First-principles data

hexagonal Hf3Pd2Al3 (space group P-62m), -1% strain applied along the [1-100] axis by PBEsol+DMFT => theoretical band-gap energy 0.0 eV
monoclinic ordered WSe0.25Te1.75 (space group Pm) by r2SCAN+rVV10 => heat of formation -0.1 eV per atom
cubic Cs3SF (space group Pm-3m), in the unit cell of Rb3SF by DSH => imaginary part of the refractive index at 589 nm 0.000
tetragonal CuMoFe2Pt4 (space group P4/mmm), +1.5% (001) biaxial strain by TM => net magnetization 0.9 μB/atom